[GGA-PBEsol] trigonal La2O2Se (No. 164), (0001) plane strained biaxially by -2%: calculated band gap = 2.18 eV
[DFT-LDA] orthorhombic ScHf2Nb (No. 25), -3% biaxial strain parallel to (001), zero out-of-plane strain: calculated band gap = 0.00 eV